Task: estimate the PBE result for Co3AuP6 (space group R-3m).
Answer: net moment 0.00 μB per atom

Q: What does LDA (VWN) give for a nanosheet of vanadium disulfide?
A: The net moment is 0.21 μB per atom.